Simulation summary

r2SCAN meta-GGA run on WCoP [P21/m] finished: average volume per atom = 12 A^3/atom